Computed values

Q: What does PBEsol give for Ta2Re2W3 in Cm?
A: The formation energy from the elements is -0.11 eV per atom.

Task: estimate the PBEsol+DMFT result for the Se_O defect (site 2 of 2) in Ta2VO6 in P42/mnm (site fraction 1/24) (remark: not the ground state).
Answer: largest long-lived d-shell local moment in the paramagnetic state 2.924 Bohr magnetons and max. instantaneous d moment 3.013 Bohr magnetons

Q: What does rMS-RPBEl give for Sr3Al2As4 in C2/m (remark: doubtful: it includes the strain energy of another functional's geometry)?
A: The formation energy from the elements is -0.94 eV per atom.

Task: estimate the HSE06 result for the Cd_Zn defect (site 3 of 3) in Ti2Zn5Sn in Pbam (site fraction 1/20).
Answer: substitution energy 0.47 eV

Task: estimate the PBEsol result for the Cu_Ni defect (site 4 of 4) in Mn3Fe4Pd3Ni4 in P4mm (doped with 12.5% copper).
Answer: average DOS within approximately ±0.4 eV of the Fermi level 0.937 states/eV per atom, spin polarization near the Fermi level -41.07 %, M_tot per cell 50.43 Bohr magnetons and maximum spin magnetic moment on a single atom 3.674 Bohr magnetons

Q: What does MACE-MPA-0 (machine-learned potential) give for the (100) facet of Ba4SbTe2Cl in I4/mmm (3.4 Å thick film)?
A: The surface energy is 0.31 J/m^2.

Task: estimate the r²SCAN result for the (010) facet of Mn2Ag2AlS6 in C2/m (5.1 Å thick film) (remark: doubtful: it includes the strain energy of another functional's geometry).
Answer: surface energy 0.51 J/m^2

Task: estimate the r²SCANh result for Cd4Te2SSe in Cm.
Answer: calculated E_g 1.39 eV

Q: What does PBEsol give for the (110) surface of MnRhNiGa in F-43m (4.2 Å film)?
A: The magnetization M is 1.12 μB per atom.

Task: estimate the r²SCAN result for the neutral H_i defect in Ba2Au4Zn3Ga in P-4m2 (periodic cell with 30 atoms).
Answer: maximum host-atom displacement Δr_max 0.200 Å

Task: estimate the SCAN+rVV10 result for the (110) facet of PdNi3B2 in Fmm2 (7.5 Å thick film) (remark: doubtful: the cells may differ in a second way, such as a distortion that only some of them made, so their differences needn't come from the stated change).
Answer: average DOS within approximately ±0.2 eV of the Fermi level 0.550 states/eV per atom

Task: estimate the evGW0@r²SCAN result for KSrBi in P4/nmm.
Answer: calculated E_g 1.65 eV

Q: What does r²SCAN give for the Te_Se defect in a sheet of CoSe (site fraction 1/18) (remark: doubtful)?
A: The work function Φ is 4.43 eV.

Task: estimate the AFQMC result for rock-salt BaO in Fm-3m.
Answer: average volume per atom 21.2 Å3/atom

Q: What does PET-OMat-S (machine-learned potential) give for the neutral Sb_i defect in Ga6PAs2Sb3 in Cm (relative to the pure elements, supercell of 36 atoms)?
A: The E_form is 2.90 eV.

Task: estimate the PBEsol result for the (100) facet of Na2TlPO4 in I-42m (8.4 Å thick film).
Answer: electron affinity (EA) 3.50 eV

Task: estimate the optB88-vdW result for ZrNbSb in Pnma (remark: doubtful: it includes the strain energy of another functional's geometry).
Answer: formation energy from the elements -0.41 eV per atom

Task: estimate the r²SCAN result for I substituting for Te (site 2 of 2) in a sheet of Mo5S7SeTe2 (16.7% I) (remark: doubtful).
Answer: electron affinity (EA) 4.32 eV

Q: What does HSE12s give for Sr2Bi3 in Immm?
A: The average DOS within approximately ±0.2 eV of the Fermi level is 0.401 states/eV per atom.

Q: What does BEEF-vdW give for the (110) facet of ScTe in P4/nmm (11.3 Å thick film) (remark: doubtful: it includes the strain energy of another functional's geometry)?
A: The surface energy is 0.35 J/m^2.

Task: estimate the PBEsol result for the (110) facet of LaNb2O6 in C2/m (3.7 Å thick film).
Answer: work function Φ 3.47 eV

Q: What does rVV10 give for GaAlSe3 in Cmc21?
A: The average volume per atom is 23.8 Å3/atom.

Task: estimate the HSE06 result for the (010) facet of Mg2Y2Cu in Ibam (13.5 Å thick film).
Answer: work function Φ 2.92 eV

Task: estimate the WC result for La2YLuO6 in R3.
Answer: formation energy from the elements -3.58 eV per atom